{"formula": "L12 LuAl3", "xc": "DFT (PBEsol)", "isochoric thermal pressure coefficient γV at 300 K calculated with PBEsol [MPa/K]": 3.46}
{"formula": "cubic Cs2AgYCl6", "sg": "Fm-3m", "xc": "r²SCAN+rVV10", "magnetic moment [μB per atom]": 0.0}
{"formula": "tetragonal OsBi2", "sg": "I4/mcm", "xc": "DFT (r2SCAN)", "atomic volume [A^3/atom]": 23}
{"formula": "Cu2MgSnS4", "sg": "I-42m", "xc": "DFT (r2SCAN)", "rigidity modulus [GPa]": 26, "elastic modulus (E) [GPa]": 71}